Simulation summary

Within ωB97X-D3(BJ), the reactant complex of the gas-phase oxidative addition Ru(cod)(CO)2 + HCl → RuH(cod)Cl(CO)2 (singlet; cod: 1,5-cyclooctadiene) is found to have a chlorine–hydrogen distance for the bond that the reaction cleaves of 1.34 angstrom, a chlorine-hydrogen bond order from Mayer analysis for the bond that the reaction breaks of 0.82, a Ru–Cl separation for the bond created by the reaction of 3.58 angstrom, a Ru-Cl MBO (bond formed on reaction) of 0.09, a Ru–H separation for the bond created by the reaction of 2.24 angstrom and a Ru-H MBO (bond formed on reaction) of 0.11.